Computed values

Compound, Space group, Case, Method, Remark, Result
SiH2CH3 adsorbed on Si-terminated CoSi2(111) precovered with 0.7 iPr-dad per nm², -, "1.49 nm² cell, iPr-dad: 1,4-diisopropyl-1,4-diazabutadiene", r2SCAN+rVV10//rev-vdW-DF2, the same calculation in rev-vdW-DF2 missed its lab check on clean surfaces; the clean surface's cell may differ in width, "E_ads − E_ads(clean surface), positive if weaker -0.09 eV"
amorphous Ga-Zn oxide (Ga:Zn = 1:5), -, "O atom (bonded to 5 Zn; to 4 Zn without the defect; 3.26 Å from the defect) at an O vacancy (charge 0; the missing O was bonded to 1 Ga and 3 Zn; nearest metals Zn at 1.5 Å, Zn at 1.6 Å, Zn at 1.6 Å, Ga at 2.6 Å and Zn at 3.2 Å)", HSE06 on r2SCAN geometries, such values missed their lab check; a learned potential made the glass, C_Q(¹⁷O) 1.70 MHz
non-crystalline As2Se3, -, "reaction As-Se + NH3 → As-NH2 + H-Se of one molecule with one As-Se bond, at the top of the reaction barrier for one typical 2.5 Å bond, first shell of attacked As: 3 Se, of departing Se: 2 As, starting angle at Se 88°", r2SCAN+rVV10, a learned potential made the glass; the attacked bond doesn't fully break, QTAIM charge of the attacked As center 0.93 e; partial charge (Bader) on the leaving Se -0.34 e; q_Bader(N of the molecule) -1.28 e; Bader charge of the transferred hydrogen 0.19 e
clean RuAl(110) surface, -, "ordered monolayer of the phosphonic acid C12H27O3P (R-PO(OH)2 → RPO3H* + ½ H2, R = dodecyl), 3.99 molecules/nm², 1 per cell", optB88-vdW on rev-vdW-DF2 geometries, not checked against measurements; r2SCAN+rVV10's magnetism here may be an artefact, grafting energy per molecule from the vapour onto the ungrafted surface (favourable when negative) -3.39 eV
amorphous HfO2 sandwiched between TaN(001) electrodes with 4.8 additional O atoms/nm², -, Ta atom (bonded to 2 O at 1.97 to 2.10 Å and 4 N at 2.00 to 2.16 Å; bonded to the added N; 0.6 Å outside the electrode's outer plane) at interstitial N (1.6 Å into the amorphous HfO2 from the electrode's outer plane) in a stack, r2SCAN ΔSCF, "atoms' shifts narrowly missed their lab check; one small model of the interface; the stack has a lower, rebuilt form; includes a wider rearrangement of the stack", "Ta 4f binding energy relative to gas-phase TaF5 (solid referenced to the Fermi level, gas to the vacuum level) -11.19 eV; Ta 4f XPS peak shift on the binding-energy scale, measured from the mean position inside the defect-free electrode 0.67 eV"
the reaction 3 Zn(C2H5)2(g) + MoOCl3(g) → Mo(s) + 3 Zn(C2H5)Cl(g) + 5/2 C2H4(g) + CO(g) + 5/2 H2(g), -, -, RPBE//rev-vdW-DF2, "this method missed its lab check, putting depositions too far uphill", ZPE-uncorrected reaction energy (electronic energies only) 1.54 eV; Gibbs free energy change at 200 °C for gaseous reactants and products each at 1 bar -2.12 eV; Gibbs free energy change at 300 °C for gaseous reactants and products each at 1 bar -2.75 eV; Gibbs free energy change at 400 °C for gaseous reactants and products each at 1 bar -3.38 eV
O vacancy in the interfacial region between HfO2 and the In-terminated InP(001) substrate, -, "0.3 Å into the amorphous HfO2 from interface 1, the upper cation-terminated (001) face of InP against HfO2, at a site bonded to 1 Hf + 2 In, Fermi level at the VBM of InP, against O2 molecules", r2SCAN, one site in one model; includes a wider rearrangement of the stack; not checked against measurements, E_form(q = +1) 1.69 eV; E_form(q = 0) 2.42 eV
β-Ga2O3, C2/m, "K on Ga's site, on the Ga site with 4 O neighbours at a mean 1.84 Å, net spin 4 μB at charge +2 and 3 μB at charge +1, in a metastable form at charge +1", DD-r2SCAN + one-dimensional multiphonon theory with HSE06 coupling, "the same atoms are lower as another defect; the spin is unsure; the host also self-traps holes; other routes probably dominate; the repulsion is overstated; such values missed their lab check badly, and real capture can be far faster", "direct non-radiative multiphonon capture cross-section for holes at room temperature, defect initially in charge state +1 3.6e-22 cm²"
galena (PbS), Fm-3m, interstitial Ru, DD-RSH-CAM, -, d_NN(Ru–S) at q = +3 2.37 Å; d_NN(Ru–S) at q = +2 2.41 Å; d_NN(Ru–S) at q = +1 2.54 Å; d_NN(Ru–S) at q = 0 2.40 Å
interstitial hydrogen near the interface between Si2N2O and Si(001), -, "1.3 Å into Si from interface 2, 2 Si bonds at q = +1, 1 Si bonds at q = -1", HSE06, one site in one model; this method missed its lab check; includes rebonding, vertical CTL (0 → +1) referenced to the Si VBM 0.23 eV; E_relax after vertical transition (0 → +1) 0.63 eV; mass-weighted structural difference between the equilibrium geometries in charge states +1 and 0 3.0 amu^½ Å
the reaction cyclo[CH(SiH)CHCHCHCH]* → (Cp)* + SiH* on Si-terminated Mo5Si3(110), -, -, harmonic transition-state theory on RPBE//rev-vdW-DF2, -, log10 of the forward rate coefficient in s⁻¹ at 200 °C 1.7; log10 of the forward rate coefficient in s⁻¹ at 300 °C 3.7; log10 of the forward rate coefficient in s⁻¹ at 400 °C 5.1; log10 of the reverse reaction rate per site in s⁻¹ at unit coverages and 300 °C 6.6
diamond cubic Si, Fd-3m, "Au on Si's site next to Ga on Si's site, charge -1, spin 1/2, about Cs symmetry, nucleus: Si with 3 Si at 2.32 to 2.37 Å and 1 Au at 2.39 Å, with the most spin, mean of 2 alike", DD-PBE0 on HSE06 geometries, -, net spin within the atom's Voronoi cell 0.173 electrons
4H-SiC, P63mc, "Be on Si's site next to Mg on Si's site, 4H polytype, charge -2, on the Si site with 4 C at 1.88 to 1.89 Å, atom: Be with 4 C at 1.77 to 2.11 Å, part of the defect", r2SCAN, the ground state's spin is unsure, ground-state q_Bader(Be) 1.63 e
monoclinic ZrO2, -, "Pt incorporated on the Zr sublattice, charge +1, spin 1/2, about C1 symmetry, nucleus: Zr with 7 O at 2.03 to 2.38 Å, 2.38 Å from the atom with the most spin", PBEsol on HSE06 geometries, hardly checked against measurements for such a metal; the isotropic part is numerically unsure by about 3 MHz; the isotropic part lacks core polarization, isotropic ⁹¹Zr HFCC 3.91 MHz
third intermediate in the aqueous cleavage of the Si-N bond of Si(OSiH3)(NH2)2-NHSiH3 (a cluster model of silicon oxynitride) by water (helped by NH3), -, "3 further explicit waters, etchant at 1 mol/L, associative path; at this point: adduct", B3LYP-D4/C-PCM, -, d(Si–N) for the bond to the leaving group 1.737 Å
clausthalite (PbSe), -, "Zn interstitial defect, growth conditions chosen to minimise the dopant's formation energy, Zn chemical potential -0.32 eV referenced to the element", r2SCAN+rVV10 with HSE06 band edges, a lower state may be missing; not checked against measurements, formation energy E_f of the defect with charge +2 for a Fermi level at the top of the valence band 0.14 eV; defect formation enthalpy with the Fermi energy at midgap 0.86 eV
fluorinated monoclinic HfO2(001) surface with 7.6 bridging F atoms per nm², -, "Cl atom (bonded to Cl, and to Hf of the surface) of intact adsorbed Cl2, coverage 0.95 × 10¹⁴ cm⁻²", r2SCAN ΔSCF on r2SCAN+rVV10 geometries, "not checked against measurements; one of several forms of this termination; the surface is metastable, as it has a lower form", initial-state contribution to the Cl 2p3/2 core-level shift relative to Cl bonded to Cl in gas-phase Cl2 1.03 eV
"Br-adsorbed Ru(10-10) (θ = 6.5 Br/nm², initially adsorbate-free surface)", -, "reaction Br(g) → Br(surface), cell area 0.92 nm²", rev-vdW-DF2//r2SCAN+rVV10, r2SCAN+rVV10 missed its lab check; r2SCAN+rVV10's magnetism here may be an artefact, average reaction energy from zero to this coverage -3.56 eV
amorphous In-Ga-Zn oxide (In:Ga:Zn = 1:1:2), -, "Zn atom (neighbours O at 2.00, 2.07, 2.15 and 2.34 Å; H at 1.64 Å; nearest metal In at 3.02 Å; 1.64 Å from the defect) at an O vacancy holding one H (charge -1; as H on metal; the missing O was bonded to 1 In and 3 Zn; nearest metals Zn at 1.7 Å, In at 1.8 Å, Zn at 2.2 Å, Zn at 2.5 Å and Zn at 3.5 Å)", HSE06 on r2SCAN geometries, "such values missed their lab check; a learned potential made the glass; it may ionize in a larger cell; metals trap two of the electrons, and in HSE06 such forms are almost never as stable as charge +1", ⁶⁷Zn quadrupole coupling C_Q (eQV_zz/h) -19.5 MHz; asymmetry η_Q of the quadrupole coupling tensor 0.38
V_Ga near the interface of SiO2 on the polar faces of GaN, -, "1.2 Å into GaN from interface 2, N-polarity (000-1) face of GaN touching SiO2, 4 bonds to N", r2SCAN, one site in one model; includes a wider rearrangement of the stack; not converged with the cell's size; the same calculation in HSE06 missed its lab check, energy of the +3/+2 transition level relative to the valence-band edge of GaN 0.44 eV; energy of the +2/+1 transition level relative to the valence-band edge of GaN 0.85 eV; energy of the +1/0 transition level relative to the valence-band edge of GaN 1.02 eV
aqueous cleavage of the Ge-O bond of GeH2(GeH3)-OH (a cluster model of germanium) by OH⁻, -, "3 extra explicit H2O, [etchant] = 1 M, associative pathway", ωB97M-V/SMD//B3LYP-D4, this method missed its lab check, "ΔG_RC relative to isolated reactants (T = 25 °C) 16.9 kJ/mol; activation free energy ΔG‡ from the isolated reactants to TS1 at 25 °C (H transfer with formation of the Ge-O bond) 39.7 kJ/mol; ΔG(INT) vs. separated reactants (adduct, 25 °C) 31.8 kJ/mol; Gibbs free energy of TS2 (Ge–O bond cleavage with H transfer) relative to the separated reactants at 25 °C 41.0 kJ/mol; relative Gibbs energy of the post-reaction complex (25 °C, separated reactants as zero) 16.9 kJ/mol"
"amorphous multicomponent oxide with In, Ga and Zn cations in a mole ratio of 1:3:6", -, "O atom (bonded to 3 In and 1 Zn; 3.42 Å from the defect) at interstitial H (charge -1; as H on metal; nearest metals Zn at 1.6 Å, Zn at 1.8 Å, Ga at 2.5 Å, Zn at 3.1 Å and In at 3.2 Å)", HSE06 on r2SCAN geometries, such values missed their lab check; a learned potential made the glass; usually not the lowest form at this charge, C_Q(¹⁷O) 4.15 MHz
beryllium interstitial in methylated silica glass (SiCOH) with two methyls per three silicon atoms, -, "net charge 0, mean of the cells", r2SCAN+rVV10 on r2SCAN geometries, not checked against measurements; the glass is a bond-switching model; charge or spin leaves the guest in some cells; a lower path may be missing, energy barrier to migrate 10 Å from the most stable site 3.36 eV
antipolar o-HfO2 (Pbca) with 12.5% Al cation substitution compensated by 3.12% vacancies on the O sublattice, -, "film constrained in plane to the (001) net of the polar phase, biaxially strained by 0%, own lowest-energy orientation, alloy modeled by one Hf28Al4O62 SQS", LDA, not checked against measurements; a more distorted form of the stress-free polar phase is lower, ΔE relative to the polar Pca2_1 film -3.9 meV per formula unit
2H-AlN, -, "defect pair of Sc incorporated on the Al sublattice and Zr incorporated on the Al sublattice, charge +1, atom: N with 2 Al at 1.88 to 1.89 Å, 1 Zr at 2.03 Å and 1 Sc at 2.10 Å, 2.0 Å from the defect", r2SCAN ΔSCF, such values missed their lab check, N 1s core-level shift relative to the perfect crystal 0.38 eV; initial-state contribution to the N 1s core-level shift relative to the perfect crystal 0.75 eV; final-state relaxation contribution to the N 1s BE shift from the perfect-lattice value -0.37 eV
Σ99 (771)[1-10] symmetric tilt grain boundary in fcc Cu, -, "stretched perpendicular to the GB plane at 0 K, in-plane lattice parameters fixed, bicrystal of 66 sites, 2.5 Å minimum width, GBs 12 Å apart, energy cutoff of 450 eV, strain measured from the undoped bicrystal length, tension taken as positive", r2SCAN, "a lower structure of the boundary exists; not fully relaxed; a rearranged structure's, as it has already given way in part", normal traction at 21% strain 14.0 GPa; normal traction at 24% strain 13.9 GPa; normal traction at 27% strain 13.0 GPa
an O vacancy near the interface of HfO2 on Ge(001), -, "4.4 Å into the amorphous HfO2 from interface 2, the lower (001) face of Ge against HfO2, at a site bonded to 3 Hf", HISS, one site in one model; shallow levels aren't counted; a lower structure may be missing, stable defect charge state q from VBM to CBM of Ge 2 e
the first intermediate in the aqueous cleavage of the Si-Ge bond of SiH2(OH)-GeH3 (a cluster model of SiGe) by NH2O⁻, -, "3 further explicit waters, etchant at 1 mol/L, associative path; at this point: adduct", ωB97M-V/SMD//B3LYP-D4, -, Wiberg bond order (WBO) of the silicon–germanium bond to the leaving group 0.90; IAO partial charge of the central Si 0.94 e; q_IAO(leaving Ge) 0.09 e
glassy phosphosilicate network of composition Si32P4O74 with 0.125 P atoms per Si, -, "reaction Si-O + CH3OH → Si-OCH3 + H-O of one molecule with one Si-O bond, at one typical 1.62 Å bond of the attacked SiO4 unit, leaving O shared by 2 Si with a bond angle of 131°, molecule adjacent prior to reaction", r2SCAN+rVV10, the glass is a bond-switching model, QTAIM charge of the attacked Si center 3.26 e; partial charge (Bader) on the leaving O -1.62 e; q_Bader(O of the molecule) -1.23 e; Bader charge of the transferred hydrogen 0.66 e
Al(CH3CH(CH2)CH3)Cl2 adsorbed on Al-terminated D023-ZrAl3(110), -, -, optB88-vdW//rev-vdW-DF2, the same calculation in rev-vdW-DF2 missed its lab check on binding energies, free energy of adsorption with harmonic vibrational contributions at 200 °C and 10 Pa -0.72 eV; free energy of adsorption with harmonic vibrational contributions at 300 °C and 10 Pa -0.44 eV; free energy of adsorption with harmonic vibrational contributions at 400 °C and 10 Pa -0.16 eV
Ga adatom on Ta(110), -, -, PBEsol, the same calculation in r2SCAN+rVV10 missed its lab check on barriers, activation energy for adatom hopping along the easiest direction 0.393 eV
OH-terminated α-Al2O3(0001) with a bridging-OH coverage of 15.3 per nm², -, "reaction O-H* + Co(iPr-amd)2 → O-Co(iPr-amd)* + HiPr-amd (first ligand exchange; iPr-amd = N,N'-diisopropylacetamidinato), surface supercell of 1.37 nm²", ωB97M-V//r2SCAN+rVV10, "r2SCAN+rVV10 missed its lab check on barriers; the path ends above the lowest product, and the step's own rise may be far lower", "overall activation energy, largest rise from any state to a later one, with desorption included 1.28 eV"